Simulation summary

According to HSE, τ-MnAl has a density of states within about 0.2 eV of the Fermi energy of 0.330 states/eV per atom, a near-EF spin polarization of -41.93 % and a maximum spin magnetic moment on a single atom of 3.904 Bohr magnetons. Experiment gives MnAl (τ, P4/mmm) an ordered moment of 1.94 μB (for Mn).
At the HSE level, MgY3N (space group Pm-3m) (-1.5% biaxial strain in the (001) plane) shows a softest optical mode frequency at q = 0 (negative if unstable) of 114.8 cm⁻¹.
According to DFT-LDA, L-Mg₂NF (-2% biaxial strain in the (110) plane) has a calculated minimum direct energy gap of 2.371 eV.
At the HSE level, Au₃TaSe₂Te₂ (space group Cmm2, No. 35) shows an average electron effective mass of 0.32 mₑ.
At the GGA-PBEsol level, Hf2TiCN2 (space group I4/mmm) (on the lattice of Hf2ZrCN2) shows a c-axis resistivity–mean free path product of 21.62 10⁻¹⁶ Ω m².
At the GGA-PBEsol level, ZrGeO₄ (space group Cmmm, No. 65) (-0.75% biaxial strain in the (010) plane) shows a strain-induced change in total energy of 2.667 meV per atom and an average in-plane stress (tensile positive) of -5.064 GPa.
At the PET-MAD-S 1.6+D3(BJ) (machine-learned potential) level, CuCN (space group R3m, No. 160) shows an average volume per atom of 15.7 A^3/atom.
According to PET-OMat-S+D3(BJ) (machine-learned potential), Ba₄AsSe₂I (space group P2/m, No. 10) has a heat of formation of -1.78 eV atom⁻¹.